Simulation summary

1. Ba2Y(CO3)2F3 [Pbcn], antisite fluorine on the oxygen sublattice, Wyckoff position 8d at (0.09, 0.48, 0.89), chemical potential limit that minimizes the defect formation energy: r2SCAN with HSE06 band edges (remark: further charges may be stable) formation energy with the Fermi level at midgap 2.30 eV
2. NiSi [Pnma], Ru migration by the vacancy mechanism, orthorhombic, on Ni's site, paired with a vacancy of Ni: DFT-r2SCAN migration barrier along [1 0 0] 2.96 eV, max. ETS over solute jumps 2.96 eV, upper bound to the energy barrier for migration in three dimensions 2.96 eV
3. bixbyite In2O3 [Ia-3], Hf on In's site next to Zn on In's site: PBE0 charge-state transition level (1+/0) referenced to the VBM 0.85 eV
4. ferroelectric orthorhombic hafnium dioxide, oxygen–silicon defect pair (O_i–Si_Hf): DFT-HSE06 Eb for Si_Hf^• + O_i^× ⇌ (Si_Hf–O_i)^• (isolated defects minus complex) 1.20 eV, Eb for Si_Hf^× + O_i^× ⇌ (Si_Hf–O_i)^× (isolated defects minus complex) 0.97 eV, Eb for Si_Hf^× + O_i′′ ⇌ (Si_Hf–O_i)′′ (isolated defects minus complex) 1.03 eV
5. BaSi(PO4)2 [C2/m], arsenic on the silicon site: DD-RSH-CAM charge-state transition level (1+/1−) referenced to the VBM 5.61 eV, charge-state transition level (1+/1−) under the CBM 4.29 eV, charge-state transition level (1−/2−) referenced to the VBM 7.73 eV, charge-state transition level (1−/2−) under the CBM 2.17 eV, charge-state transition level (2−/3−) referenced to the VBM 7.76 eV, charge-state transition level (2−/3−) under the CBM 2.14 eV
6. Co5Al6(001) slab [Immm], terminated by Co over CoAl2: DFT-r2SCAN isotropic part of the surface stress tensor (positive for tension) 1.9 N/m
7. Ba3GaSb3(100) slab [Pnma], terminated by 3 Ba (out of Ba3Sb3) over 3 Sb (out of Ba3Sb3), 2 Ga, Ba3Sb3, Ba3Sb3, 2 Ga, Ba3Sb3, Ba3Sb3 and 2 Ga, from the bulk band edges: r2SCAN+rVV10 ionization potential 3.14 eV
8. AgBiSCl2 [Cmcm], strontium on the silver site: DFT-HSE06 charge-state transition level (1+/0) referenced to the VBM 1.96 eV, charge-state transition level (1+/0) under the CBM 0.00 eV
9. Nb2RuPtSn2(101) slab [I-42d], terminated by Pt over NbSn and Ru: DFT-r2SCAN work function φ 4.36 eV
10. Nd2BC [C2/m], neutral neodymium vacancy, 4i site at (0.06, 0, 0.36), Nd-rich conditions: r2SCAN+rVV10 E_f 3.21 eV
11. Li4GeO4 [Cmcm], Al on Ge's site: r2SCAN with HSE06 band edges (remark: further charges may be stable) charge-state transition level (0/1−) referenced to the VBM 2.37 eV, charge-state transition level (0/1−) under the CBM 3.82 eV
12. TiS2 [R-3m], Al on Ti's site: DD-RSH-CAM charge-state transition level (0/1−) referenced to the VBM 0.00 eV, charge-state transition level (0/1−) under the CBM 0.74 eV